CdHg3ZnS5 [R3m] by PET-OMat-S (machine-learned potential) -> c44 16.32 GPa, ν_VRH 0.347, vL (polycrystal) 3.540 km/s, polycrystalline transverse sound velocity 1.715 km/s, Debye temperature (elastic) 195.2 K
CaY2O4 [Fd-3m] by DFT (r2SCAN) (remark: without LO-TO splitting) -> ω_max(Γ) 560 1/cm
intermetallic Pd2Cu2Zn [#139] by DFT-PBEsol -> N(E) within ~0.2 eV of EF 0.249 states/eV per atom, Voigt–Reuss–Hill shear modulus 58.33 GPa, Young's modulus (Voigt–Reuss–Hill average) 157.5 GPa, c11 225.5 GPa, c12 139.7 GPa, c13 162.0 GPa
copper gold indium telluride CuAuIn2Te4 [#82] by SevenNet-0 (machine-learned potential) -> polycrystalline transverse sound velocity 1.273 km/s, Debye temperature (elastic) 133.7 K
silver tantalum telluride Ag3TaTe4 [#215] by DFT-PBEsol -> c44 8.82 GPa, ν_VRH 0.286, vL (polycrystal) 2.353 km/s, polycrystalline transverse sound velocity 1.288 km/s, Debye temperature (elastic) 135.5 K
BeCdSeTe [#24] by DFT (r2SCAN) -> computed lowest direct band-gap energy E_dir 1.818 eV
Pb4Cd2S3Se3 [#12], [010] axis strained uniaxially by +1.5% by GW (G₀W₀@r2SCAN) -> computed band gap 0.99 eV
manganese aluminum [#123], under 5 GPa pressure by HISS (remark: doubtful; without LO-TO splitting) -> ω_max(Γ) 305 1/cm